{"compound": "Ru(10-15) slab with adsorbed cyclo[C(CH(CH₂)(CH₃))CHCC(CH₃)(O)CHCH]", "method": "r²SCAN+rVV10//rev-vdW-DF2", "remark": "the same calculation in rev-vdW-DF2 missed its lab check", "reaction energy to form it from the gases CH₄, H₂O and H₂ [eV]": 7.91}